## InGa6Sb7 in R3, No. 146
DFT-r2SCAN results
energy of formation: -0.2 eV/atom

## Sr2LuInTe4 in P2/m, No. 10
DFT-r2SCAN results
energy of formation: -1.5 eV/atom

## Co3Ni3Sn2 in Pm, No. 6
DFT-PBEsol results
energy of formation: -0.1 eV/atom

## BaTeF6 in C2, No. 5
PET-MAD-S 1.6 (machine-learned potential) results
energy of formation: -3.0 eV/atom

## Ag12Ga3Sn in P4/mmm
PET-OMat-S (machine-learned potential) results
energy of formation: 0.0 eV/atom

## B1 indium phosphide
DFT (LDA) results
energy of formation: 0.0 eV/atom
observed: InP (F-43m): formation enthalpy = -22.3 kcal/mol (298 K)

## Al7PSb6 in I-4m2
DFT-HSE06 results
energy of formation: -0.3 eV/atom

## Ga3Te4 in C2/m
BEEF-vdW results
remark: doubtful: it includes the strain energy of another functional's geometry
energy of formation: -0.2 eV/atom